orthorhombic NiTiGeSi [Pmn2₁, No. 31] by DFT (PBE) → density of states within about 0.2 eV of the Fermi level 0.341 states/eV per atom
Bi2FeRuO6 [R3] by DFT (PBEsol) → net magnetic moment 0.39 μB/atom
cubic AlCuNi(110) slab [F-43m, No. 216], 9.9 Å film by DFT (PBE) → density of states within about 0.2 eV of the Fermi level 0.491 states/eV per atom
rhombohedral TaSiC₂(11-20) slab [R3m, No. 160], 8.0 Å film by DFT (PBE) → work function 4.11 eV
triclinic Ge₂Si [P-1, No. 2] by DFT (r2SCAN) → lattice constant a 3.954 Å, lattice constant b 6.836 Å, lattice constant c 10.45 Å
rhombohedral Cu₂Ni₃Co₂(11-20) slab [R3m, No. 160], 6.2 Å film by PET-OMat-S (machine-learned potential) → surface energy 2.23 J/m2
CdAlGaSe4 [I-4] by DFT (r2SCAN) → volume 26.1 Å³/atom
rhombohedral AlNi [R-3m, No. 166], Pd-on-Ni substitution (PdNi), under +1.6% of biaxial strain in the (0001) plane ({111} on the underlying cubic axes), 1 in 16 by DFT (PBE) → density of states within about 0.4 eV of the Fermi level 0.496 states/eV per atom